crystal  symmetry  case  functional  remark  result
CuIrSbAs  P3m1, No. 156  -  WC  -  density of states within about 0.2 eV of the Fermi level 0.631 states/eV per atom; mean Fermi velocity 5.260 10⁵ m/s
WCu2S4  -  ultrathin sheet, +1% in-plane biaxial strain  hybrid DFT (HSE06)  -  theoretical band gap 2.29 eV
Ta2ScLaSe8  Cm, No. 8  -  DFT (r2SCAN)  doubtful  mean electron effective mass 0.63 m_e
Cr2ScC2  Fddd, No. 70  -  DFT (PBE)  -  volume 11.2 Å³/atom